Simulation summary

## MgPb (P4/mmm), +3.6% biaxial strain in the (001) plane, other dimensions held
PBE results
mean density of states in a window of roughly ±0.2 eV centred on EF: 0.473 states/eV per atom
avg. Fermi velocity vF: 11.74 10⁵ m/s
average of the two in-plane principal stresses (tension taken as positive): 2.446 GPa

## CuZnS2 (Pmc21), uniaxial strain ∥ [100]: -0.75%
PET-OMAD-S (machine-learned potential) results
V/N: 18.0 Å³/atom

## InGa2AsSb2 (I-4m2), uniaxial strain ∥ [100]: -0.5%
SevenNet-l3i5+D3(BJ) (machine-learned potential) results
strain energy Es: 0.104 meV/atom
tension-positive uniaxial stress: -0.236 GPa

## AuGaSeTe (P4/mmm)
MACE-MPA-0 (machine-learned potential) results
incompressibility: 66 GPa